AuBa2O2Br [R-3m], neutral Vac_Br defect, periodic cell with 24 atoms / PBEsol / net spin moment of the cell 1 μB / largest spin moment on one atom 0.012 μB
Ga7InSe5S3 [P3m1], neutral Vac_S defect (site 2 of 3), 48-atom simulation cell, with respect to the elemental phases / LDA (remark: doubtful: it includes the strain energy of another functional's geometry) / defect formation energy 2.26 eV